crystal & space group & theory & result \\
\hline
Ni$_{7}$Cu$_{3}$ & C2/m & EAM (force field) & V/N 11 A^3/atom \\
Sr2AlNbO6 & Fm-3m & r²SCAN+D3(BJ) & theoretical widest DOS gap near the Fermi level E$_{F}$ 3.494 eV; theoretical E$_{LUMO}$ − E$_{HOMO}$ 3.494 eV \\
KHfO$_{3}$ & C2/m & PBEsol & average high-frequency dielectric constant 3.796; zero-frequency electronic refractive index (directional average) 1.948 \\
Cu2HgSiSeSTe2 & Cm & PBEsol & energy relative to the composition-weighted average of Cu$_{2}$HgSiS$_{2}$Te$_{2}$ and Cu$_{2}$HgSiSe$_{2}$Te$_{2}$ in their Fmm2 forms -1.652 meV/atom \\